formula, symmetry, system, theory, energy relative to the P3 ordering [meV/atom]
trigonal ordered Ge0.25Si0.75O2, No. 150, P321 order with 50% unlike pairs, PBEsol, 0.035
trigonal ordered Zr0.5Ti0.5SiO4, No. 150, P321 order with 0% unlike pairs, MACE-MPA-0 (machine-learned potential), 2.323